DFT results

Within rSCAN, CsK2Br3 (I4/mmm) (remark: doubtful: it includes the strain energy of another functional's geometry) is found to have an energy per atom referenced to the P-3m1 structure of 21.27 meV atom⁻¹.
AgScTe2 (R3m) was studied in rev-vdW-DF2, where its energy per atom referenced to the P-3m1 structure equals 10.18 meV atom⁻¹.